Calculated properties

Mn2GdSi2(100) (space group I4/mmm, No. 139), film 3.9 angstroms in thickness by DFT (PBEsol) => mean distance to the nearest neighbour 2.450 Å, distance between the film's outermost nuclei 2.314 Å, shortest distance between two atoms 2.336 Å
MnScGe(001) (space group I4/mmm, No. 139), film 6.7 angstroms in thickness by DFT (PBEsol) => mean distance to the nearest neighbour 2.567 Å, distance between the film's outermost nuclei 4.138 Å, shortest distance between two atoms 2.496 Å
YB2C(100) (space group Pbam, No. 55), film 13.4 angstroms in thickness by r2SCAN meta-GGA => mean distance to the nearest neighbour 1.825 Å, distance between the film's outermost nuclei 12.52 Å, shortest distance between two atoms 1.501 Å
Co2MoTi3(101) (space group P4/mmm, No. 123), film 8.6 angstroms in thickness by r2SCAN meta-GGA => mean distance to the nearest neighbour 2.473 Å, distance between the film's outermost nuclei 7.327 Å, shortest distance between two atoms 2.341 Å
AuSrAs(11-20) (space group P63/mmc, No. 194), film 11.1 angstroms in thickness by r2SCAN meta-GGA => mean distance to the nearest neighbour 2.750 Å, distance between the film's outermost nuclei 9.325 Å, shortest distance between two atoms 2.495 Å
Zr3SiO (space group Cmcm), (100) surface, 7.0 Å film by r2SCAN meta-GGA => mean distance to the nearest neighbour 2.312 Å, distance between the film's outermost nuclei 5.473 Å, shortest distance between two atoms 2.174 Å
BiY4Te3(100) (space group I4/mmm, No. 139), film 15.3 angstroms in thickness by r2SCAN meta-GGA => mean distance to the nearest neighbour 3.051 Å, distance between the film's outermost nuclei 13.21 Å, shortest distance between two atoms 2.969 Å
Ti5C4O (space group Immm), (001) surface, 15.2 Å film by r2SCAN meta-GGA => mean distance to the nearest neighbour 2.077 Å, distance between the film's outermost nuclei 13.65 Å, shortest distance between two atoms 1.996 Å
AgAu4Pd4, (100) surface slab, about 8 Å thick, orientation given in the ordered crystal's axes, with copper in place of the outermost gold by DFT (PBEsol) => mean distance to the nearest neighbour 2.582 Å, height between the outermost atoms 6.663 Å, distance from a replaced site to the nearest atom of the rest of the film 2.519 Å
Hg5S3Se2(100) (space group C2, No. 5), film 14.2 angstroms in thickness by DFT (PBEsol) => mean distance to the nearest neighbour 2.479 Å, distance between the film's outermost nuclei 13.98 Å, shortest distance between two atoms 2.322 Å
NbCo3 (space group Pmmn), (001) surface, 9.0 Å film by DFT (PBEsol) => mean distance to the nearest neighbour 2.433 Å, distance between the film's outermost nuclei 7.349 Å, shortest distance between two atoms 2.375 Å
InWO4(001) (space group P21/c, No. 14), film 10.6 angstroms in thickness by r2SCAN meta-GGA => mean distance to the nearest neighbour 1.903 Å, distance between the film's outermost nuclei 10.52 Å, shortest distance between two atoms 1.735 Å
SnCu2Sc2(110) (space group Cmmm, No. 65), film 11.8 angstroms in thickness by r2SCAN meta-GGA => mean distance to the nearest neighbour 2.576 Å, distance between the film's outermost nuclei 10.22 Å, shortest distance between two atoms 2.409 Å
CaP4(010) (space group P21/c, No. 14), film 12.9 angstroms in thickness by HSE06 hybrid DFT => mean distance to the nearest neighbour 2.280 Å, distance between the film's outermost nuclei 11.15 Å, shortest distance between two atoms 2.006 Å
HoB12 (holmium dodecaboride) (space group Fm-3m, No. 225), (001) face, film 3.7 angstroms in thickness by DFT (PBEsol) => mean distance to the nearest neighbour 1.737 Å, distance between the film's outermost nuclei 2.451 Å, shortest distance between two atoms 1.651 Å
Pt2TiScCa(100) (space group I-4m2, No. 119), film 13.1 angstroms in thickness by r2SCAN meta-GGA => mean distance to the nearest neighbour 2.676 Å, distance between the film's outermost nuclei 11.22 Å, shortest distance between two atoms 2.446 Å
AlInAg2Sc4(10-10) (space group R-3m, No. 166), film 5.6 angstroms in thickness by r2SCAN meta-GGA => mean distance to the nearest neighbour 2.845 Å, distance between the film's outermost nuclei 3.815 Å, shortest distance between two atoms 2.718 Å
Cu2TeBr6 (space group R-3), sheet, 1 layer by HSE06+D3 => mean distance to the nearest neighbour 2.416 Å, height between the outermost atoms 3.214 Å, lattice constant a 6.863 Å
LaZr2Ir2 (space group I4/mmm), (100) surface, 6.8 Å film by r2SCAN meta-GGA => mean distance to the nearest neighbour 2.743 Å, distance between the film's outermost nuclei 4.574 Å, shortest distance between two atoms 2.520 Å
Au2NiLa(001) (space group Cmcm, No. 63), film 15.0 angstroms in thickness by r2SCAN meta-GGA => mean distance to the nearest neighbour 2.670 Å, distance between the film's outermost nuclei 14.00 Å, shortest distance between two atoms 2.587 Å
Cu3AgTi2(11-20) (space group P3m1, No. 156), film 6.7 angstroms in thickness by r2SCAN meta-GGA => mean distance to the nearest neighbour 2.488 Å, distance between the film's outermost nuclei 5.760 Å, shortest distance between two atoms 2.296 Å
MoCaBa2O6(010) (space group C2/m, No. 12), film 8.8 angstroms in thickness by DFT (PBEsol) => mean distance to the nearest neighbour 2.097 Å, distance between the film's outermost nuclei 8.393 Å, shortest distance between two atoms 1.784 Å
RhRu4Ti5(101) (space group P4/mmm, No. 123), film 12.0 angstroms in thickness by r2SCAN meta-GGA => mean distance to the nearest neighbour 2.544 Å, distance between the film's outermost nuclei 11.22 Å, shortest distance between two atoms 2.381 Å
Ni3Pt5Co2(100) (space group C2/m, No. 12), film 8.1 angstroms in thickness by DFT (PBEsol) => mean distance to the nearest neighbour 2.515 Å, distance between the film's outermost nuclei 7.072 Å, shortest distance between two atoms 2.447 Å
Pb2SSe(110) (space group I41/amd, No. 141), film 6.4 angstroms in thickness by r2SCAN meta-GGA => mean distance to the nearest neighbour 2.932 Å, distance between the film's outermost nuclei 4.222 Å, shortest distance between two atoms 2.901 Å
ScS (scandium monosulphide) (space group P63/mmc, No. 194), (11-20) face, film 7.2 angstroms in thickness by r2SCAN meta-GGA => mean distance to the nearest neighbour 2.491 Å, distance between the film's outermost nuclei 5.794 Å, shortest distance between two atoms 2.442 Å
TaWN (space group P31m), (10-10) surface, 4.5 Å film by r2SCAN meta-GGA => mean distance to the nearest neighbour 2.008 Å, distance between the film's outermost nuclei 3.061 Å, shortest distance between two atoms 1.977 Å
Cu2PdPt, (110) surface slab, thickness ≈ 8 Å, Au substituted for the outermost Cu by DFT (PBEsol) => mean distance to the nearest neighbour 2.579 Å, height between the outermost atoms 7.205 Å, distance from a replaced site to the nearest atom of the rest of the film 2.635 Å
BiCu3Ba2O6(101) (space group P4/mmm, No. 123), film 3.7 angstroms in thickness by r2SCAN meta-GGA => mean distance to the nearest neighbour 2.013 Å, distance between the film's outermost nuclei 2.444 Å, shortest distance between two atoms 1.744 Å
AlLaGe2, (001) surface slab, about 7 Å thick, orientation given in the ordered crystal's axes, with copper in place of the outermost aluminum by DFT (PBEsol) => mean distance to the nearest neighbour 2.612 Å, height between the outermost atoms 4.647 Å, distance from a replaced site to the nearest atom of the rest of the film 2.366 Å
Ru2USi2(100) (space group I4/mmm, No. 139), film 8.2 angstroms in thickness by DFT (PBEsol) (remark: not the ground state) => mean distance to the nearest neighbour 2.469 Å, distance between the film's outermost nuclei 6.324 Å, shortest distance between two atoms 2.308 Å
Al4CuCo3(110) (space group P2/m, No. 10), film 6.9 angstroms in thickness by r2SCAN meta-GGA => mean distance to the nearest neighbour 2.377 Å, distance between the film's outermost nuclei 6.078 Å, shortest distance between two atoms 2.287 Å